Task: estimate the HSE03 result for Pb2HgO2Cl2 (space group C2/m).
Answer: calculated smallest valence-to-conduction band gap at the same k-point 3.306 eV

Task: estimate the r²SCAN result for TaIr5 (100) (space group Cmmm) (7.7 Å film).
Answer: work function φ 5.1 eV